According to RPBE on rescaled rev-vdW-DF2 geometries, substitutional Ga at the Al site 2.1 Å below the Al/Ni-terminated NiAl(110) surface (remark: the same calculation in rev-vdW-DF2 missed its lab check on pure metals) has an energy change on replacing one aluminum atom with gallium drawn from gaseous GaH3 less 3/2 H2, the removed atom going to solid aluminum of -0.57 eV and an E_segr from a like site at 4.2 Å depth to this site (negative if exothermic) of 0.00 eV.

At the BEEF-vdW on rescaled rev-vdW-DF2 geometries level, a single Ga-for-Nb substitution 4.1 Å under the terminating Si plane of NbSi2(10-12) (remark: the same calculation in rev-vdW-DF2 missed its lab check on pure metals) shows an energy change on replacing one niobium atom with gallium drawn from gaseous GaH3 less 3/2 H2, the removed atom going to solid niobium of 2.60 eV.